At the DFT (LDA) level, wurtzite GaN with La on 16.7% of the cation sites ((0001) film at +1% biaxial strain, one quasi-random Ga40La8N48 cell) (remark: not checked against measurements) shows a κ_⊥ (static, perpendicular to c, fixed strain) of 13.32 and a static relative permittivity ε_r along c at constant strain of 15.06.

According to r²SCAN+rVV10, GaN (wurtzite), In content 41.7% of cation sites (zero pressure, one Ga28In20N48 SQS) (remark: not checked against measurements) has a κ_⊥ (static, perpendicular to c, fixed strain) of 11.03 and a static relative permittivity ε_r along c at constant strain of 12.18.

At the DFT-r2SCAN level, wurtzite-type AlN with zinc substituted on 8.33% and titanium on 8.33% of the cation sites ((0001) film, -2% epitaxial strain, one Al40Zn4Ti4N48 SQS supercell) (remark: not checked against measurements) shows a κ_⊥ (static, perpendicular to c, fixed strain) of 8.48 and a static relative permittivity ε_r along c at constant strain of 10.76.

At the DFT-r2SCAN level, wurtzite-type GaN with strontium substituted on 25% and zirconium on 25% of the cation sites (zero pressure, one Ga24Sr12Zr12N48 SQS) (remark: not checked against measurements) shows a κ_⊥ (static, perpendicular to c, fixed strain) of 14.60 and a static relative permittivity ε_r along c at constant strain of 17.97.

According to DFT (LDA), wurtzite GaN with Sr on 4.17% of the cation sites and Zr on 4.17% of the cation sites (stress-free, one quasi-random Ga44Sr2Zr2N48 cell) (remark: not checked against measurements) has a κ_⊥ (static, perpendicular to c, fixed strain) of 10.44 and a static relative permittivity ε_r along c at constant strain of 11.97.

According to DFT-PBEsol, wurtzite-type AlN with magnesium substituted on 16.7% and silicon on 16.7% of the cation sites ((0001) film, +3% epitaxial strain, one Al32Mg8Si8N48 SQS supercell) (remark: not checked against measurements) has a κ_⊥ (static, perpendicular to c, fixed strain) of 9.37 and a static relative permittivity ε_r along c at constant strain of 10.79.

At the r²SCAN+rVV10 level, cation-deficient wurtzite ZnO with 2.08% of cation sites vacant to compensate Ga on 4.17% of cation sites (zero pressure, one Zn45Ga2O48 SQS) (remark: not checked against measurements) shows a κ_⊥ (static, perpendicular to c, fixed strain) of 8.74 and a static relative permittivity ε_r along c at constant strain of 10.14.

According to DFT-r2SCAN, wurtzite Al0.75Sc0.25N with Zn on 8.33% of the cation sites and O on 8.33% of the anion sites (stress-free, one quasi-random Al32Sc12Zn4N44O4 cell) has a κ_⊥ (static, perpendicular to c, fixed strain) of 9.27 and a static relative permittivity ε_r along c at constant strain of 12.63.

At the r²SCAN+rVV10 level, O-substituted wurtzite AlN (anion-site fraction 6.25%) with compensating cation vacancies (cation-site fraction 2.08%) ((0001) film under -2% biaxial epitaxial strain, Al47N45O3 cell) (remark: not checked against measurements) shows a κ_⊥ (static, perpendicular to c, fixed strain) of 7.29 and a static relative permittivity ε_r along c at constant strain of 8.78.

According to DFT-r2SCAN, wurtzite AlN with Sr on 8.33% of the cation sites and Si on 8.33% of the cation sites (stress-free, one quasi-random Al40Sr4Si4N48 cell) has a κ_⊥ (static, perpendicular to c, fixed strain) of 8.77 and a static relative permittivity ε_r along c at constant strain of 10.96.

At the DFT-HSE06 level, wurtzite AlN with 2.08% Mg on the cation sublattice and 2.08% O on the anion sublattice (zero pressure, one Al47MgN47O SQS) shows a κ_⊥ (static, perpendicular to c, fixed strain) of 7.70 and a static relative permittivity ε_r along c at constant strain of 9.18.

At the DFT-PBEsol level, cation-deficient wurtzite AlN with 2.08% of cation sites vacant to compensate Hf on 6.25% of cation sites ((0001) film, +2% epitaxial strain, one Al44Hf3N48 SQS supercell) (remark: not checked against measurements) shows a κ_⊥ (static, perpendicular to c, fixed strain) of 9.09 and a static relative permittivity ε_r along c at constant strain of 11.49.

According to DFT (LDA), wurtzite Al0.67Sc0.33N with Be on 6.25% of the cation sites and compensating vacancies on 2.08% of the N sites (zero pressure, one Al29Sc16Be3N47 SQS) has a κ_⊥ (static, perpendicular to c, fixed strain) of 10.20 and a static relative permittivity ε_r along c at constant strain of 14.36.

At the DFT-r2SCAN level, wurtzite GaN with B on 8.33% of the cation sites (stress-free, one quasi-random Ga44B4N48 cell) (remark: not checked against measurements) shows a κ_⊥ (static, perpendicular to c, fixed strain) of 9.81 and a static relative permittivity ε_r along c at constant strain of 11.04.

According to DFT (LDA), wurtzite Al0.67Sc0.33N with 2.08% Si on the cation sublattice and 2.08% C on the anion sublattice (zero pressure, one Al31Sc16SiCN47 SQS) has a κ_⊥ (static, perpendicular to c, fixed strain) of 9.92 and a static relative permittivity ε_r along c at constant strain of 14.26.

At the DFT-HSE06 level, wurtzite Al0.75Sc0.25N with Ca on 2.08% of the cation sites and Hf on 2.08% of the cation sites (stress-free, one quasi-random Al34Sc12HfCaN48 cell) shows a κ_⊥ (static, perpendicular to c, fixed strain) of 9.10 and a static relative permittivity ε_r along c at constant strain of 12.22.